Simulation summary

We ran r²SCAN+rVV10 on an isolated sheet of ReMoS4 (space group Pm, #6) (2 monolayers) and found that its electron work function is 4.57 eV.
When the (111) face of blue gold (In2Au) (slab thickness = 15.1 Å) is calculated with DFT (PBEsol), the electron work function is 4.11 eV.
When the (100) face of NiCoTiSi6 (space group I4mm, #107) (slab thickness = 5.4 Å) is calculated with r2SCAN meta-GGA, the electron work function is 4.69 eV.
When the (110) face of HfTiCrN3 (space group I4mm, #107) (slab thickness = 6.5 Å) is calculated with DFT (PBEsol), the electron work function is 2.89 eV.
We ran DFT (PBEsol) on the (110) face of AlGaRu2 (space group P4/mmm, #123) (slab thickness = 8.4 Å) and found that its electron work function is 4.76 eV.
When the (0001) face of Co3Si (space group P63/mmc, #194) (slab thickness = 7.8 Å) is calculated with optB88-vdW, the electron work function is 5.14 eV.
When an isolated sheet of Sn2VS3Se3 (space group Cm, #8) (2 monolayers) is calculated with PBE+D3(BJ) (remark: doubtful), the electron work function is 5.63 eV.
We ran DFT (PBEsol) on a (10-10)-oriented slab of Ta2C (t ≈ 8 Å, outermost Ta atoms replaced with Ti) and found that its electron work function is 3.26 eV.
When the (110) face of AlCuCo (space group F-43m, #216) (slab thickness = 5.9 Å) is calculated with DFT (PBE) (remark: doubtful), the electron work function is 4.45 eV.
When the (001) face of B20 RhGe (space group P213, #198) (slab thickness = 7.3 Å) is calculated with DFT (PBE), the electron work function is 4.51 eV.
We ran DFT (PBEsol) on the (010) face of WTaSi4 (space group Cmmm, #65) (slab thickness = 8.0 Å) and found that its electron work function is 4.31 eV.
We ran vdW-DF-cx on the (10-10) surface of Ti2VCN2 (space group P-3m1) (7.8 Å film) (remark: doubtful) and found that its electron work function is 3.67 eV.
We ran DFT (PBEsol) on the (110) face of Pt2Mo-type Ni2Mo (slab thickness = 10.5 Å) and found that its electron work function is 5.02 eV.
When the (100) face of PtTiSi2 (space group Pmn21, #31) (slab thickness = 8.1 Å) is calculated with DFT (PBEsol), the electron work function is 4.49 eV.
We ran DFT (PBEsol) on the (100) face of CoRu3 (space group Imm2, #44) (slab thickness = 4.0 Å) and found that its electron work function is 4.50 eV.
In experiments on the (100) surface of Sn (I41/amd), the work function is 4.4 eV ((100) face). When the (100) face of white tin (Sn) (slab thickness = 11.9 Å) is calculated with DFT (PBE), the electron work function is 4.05 eV.
We ran DFT (PBEsol) on the (11-20) face of Hf2P2S (space group P-3m1, #164) (slab thickness = 3.8 Å) and found that its electron work function is 4.53 eV.
We ran DFT-LDA on the (110) surface of NiCu2 (space group Fm-3m) (9.4 Å film) and found that its electron work function is 5.23 eV.
When Zr substituting for Hf in a sheet of HfPtSe2Te2 (1 in 6) is calculated with DFT (PBEsol) (remark: doubtful), the electron work function is 4.36 eV.
Experimentally, VO2 (P21/c) has a work function of 4.81 eV. We ran DFT (PBEsol) on the (100) face of rutile VO2 (space group P42/mnm, #136) (slab thickness = 6.8 Å) and found that its electron work function is 5.69 eV.
When the (100) face of MnP-type PdSi (space group Pnma, #62) (slab thickness = 5.6 Å) is calculated with DFT (PBE), the electron work function is 4.90 eV.
We ran DFT (PBEsol) on the (100) face of Ru2GeSi (space group P21, #4) (slab thickness = 14.3 Å) and found that its electron work function is 4.66 eV.
We ran DFT (PBEsol) on the (110) face of Heusler Co2MnSb (slab thickness = 6.3 Å) and found that its electron work function is 4.59 eV.
When the (001) face of VHfSe4 (space group P21/c, #14) (slab thickness = 11.9 Å) is calculated with DFT (PBEsol), the electron work function is 5.10 eV.